First-principles data

Formula	Space group	Method	Width of hyperbolic range [eV]	Mean interband ε2 from 800 to 2500 nm
FeNi2	Immm	r2SCAN meta-GGA	0.00	24
Pd<sub>5</sub>PtSn<sub>4</sub>	No. 71	r2SCAN meta-GGA	0.00	34
Ca<sub>2</sub>GaGe<sub>2</sub>	No. 127	r2SCAN meta-GGA	0.41	31
Eu2Rh5B4	Fmmm	r2SCAN meta-GGA	0.00	28
RhPd<sub>2</sub>PtSn<sub>2</sub>	No. 26	r2SCAN meta-GGA	0.00	47
Cu<sub>5</sub>ZnGa<sub>2</sub>	No. 139	r2SCAN meta-GGA	0.00	15
Sr<sub>2</sub>RhGa	No. 160	r2SCAN+rVV10	0.00	21
La<sub>3</sub>Pt<sub>8</sub>Ge<sub>3</sub>	No. 12	r2SCAN meta-GGA	0.00	38